{"formula": "La4Mg3Al", "sg": "P4/mmm", "xc": "r2SCAN", "resistivity times mean free path along worst axis [×10⁻¹⁶ Ω m²]": 56.9}
{"formula": "amorphous Mo52Zr48", "xc": "r2SCAN", "remark": "a learned potential made the glass", "Young's modulus [GPa]": 74.233}
{"formula": "C2/m Ni₃Sn₄(100)/Fm3̄m LaMg₃(100) junction", "xc": "r2SCAN+rVV10", "remark": "the work of separation and contact potential missed their lab checks", "work of separation [J/m²]": 2.38, "contact potential [eV]": 1.23}
{"formula": "HfZr₂Au", "sg": "P4/mmm, No. 123", "case": "197Au Mössbauer parameters", "xc": "r2SCAN", "quadrupole splitting (Au) [mm/s]": -1.88, "field gradient Vzz (Au) [×10²¹ V/m²]": -17.8, "field gradient's asymmetry (Au)": 0.00}
{"formula": "Fe₃Ir", "sg": "R3̄m, No. 166", "xc": "r2SCAN with spin–orbit coupling", "orbital moments (spins along c, Fe) [μB]": 0.084, "orbital moments (spins along c, Ir) [μB]": 0.118, "orbital moments (spins along a, Fe) [μB]": 0.077, "orbital moments (spins along a, Ir) [μB]": 0.095}
{"formula": "CuSc₅Se₈", "sg": "F4̄3m, No. 216", "xc": "r2SCAN", "electron polaron mass [m_e]": 0.87}
{"formula": "Cs₃AuBrF", "sg": "P2₁/m, No. 11", "xc": "r2SCAN+rVV10", "field gradient Vzz (Au) [×10²¹ V/m²]": -2.42, "field gradient's asymmetry (Au)": 0.14, "quadrupole coupling size (Au) [MHz]": 31.9, "highest NQR line (Au) [MHz]": 16.0}
{"formula": "Y5InSe4", "sg": "I4/m", "xc": "r2SCAN+rVV10", "lowest plasmon [eV]": 12.04, "width of hyperbolic range [eV]": 0.00}
{"formula": "NiIrCu", "sg": "Cmcm, No. 63", "xc": "r2SCAN", "field gradient Vzz (Ir) [×10²¹ V/m²]": 1.31, "field gradient's asymmetry (Ir)": 0.58}
{"formula": "trigonal barium disilicide", "case": "mobile holes (h⁺)", "xc": "HSE06 with spin–orbit coupling", "Seebeck coefficient at 300 K (doping 1e+18 per cm³) [μV/K]": -1, "Seebeck coefficient at 300 K (doping 1e+19 per cm³) [μV/K]": -1, "Seebeck coefficient at 300 K (doping 1e+20 per cm³) [μV/K]": -1, "Seebeck coefficient at 300 K (doping 1e+21 per cm³) [μV/K]": 0}
{"formula": "vanadium(V) oxide", "sg": "Cc, No. 9", "case": "T = 300 K", "xc": "r2SCAN", "lattice thermal conductivity (a) [W/(m K)]": 3.5, "lattice thermal conductivity (b) [W/(m K)]": 1.8, "lattice thermal conductivity (c) [W/(m K)]": 3.1, "experimental value": "V2O5 (Pmmn): thermal conductivity = 4.4 W/(m K) (298 K)"}
{"formula": "Fm-3m PbTe(100) on P63mc CdSe(11-20)", "xc": "r2SCAN+rVV10 with HSE06 band edges", "remark": "this method missed its lab check", "conduction offset (film less substrate) [eV]": -0.23}
{"formula": "Na₂BeB₂O₅", "sg": "C2/c, No. 15", "case": "substitutional vanadium on the Na site, Δμ at the growth limit of lowest defect ΔH_f", "xc": "r2SCAN with HSE06 band edges", "formation energy with Fermi level at valence band top (charge +3) [eV]": -5.42, "formation energy with Fermi level at valence band top (charge +2) [eV]": -4.96, "formation energy with Fermi level at valence band top (charge +1) [eV]": -2.42, "formation energy with Fermi level at valence band top (charge 0) [eV]": 3.50, "formation energy with Fermi level at valence band top (charge -1) [eV]": 9.89, "formation energy with Fermi level at valence band top (charge -2) [eV]": 15.74}
{"formula": "CuNbO₃", "sg": "C2/m, No. 12", "case": "substitutional Cl on the O site (Cl_O), 4i site, fractional coordinates 0.32, 0, 0.98, growth regime where this defect forms most readily", "xc": "r2SCAN with HSE06 band edges", "remark": "further charges may be stable", "formation energy with Fermi level at valence band top (charge +1) [eV]": -0.10, "formation energy with Fermi level at valence band top (charge 0) [eV]": 1.68}
{"formula": "MgV3O4F4", "sg": "Pm", "xc": "r2SCAN with spin–orbit coupling", "magnetic anisotropy constant [MJ/m³]": 0.18, "magnetic anisotropy energy [meV per magnetic atom]": 0.051, "magnetic anisotropy field [T]": 1.1, "magnetic hardness parameter": 1.13, "bound on the energy product [kJ/m³]": 35}
{"formula": "TiFeNiIr", "sg": "Pmmm, No. 47", "xc": "r2SCAN", "quadrupole coupling size (Ir) [MHz]": 263, "highest NQR line (Ir) [MHz]": 132}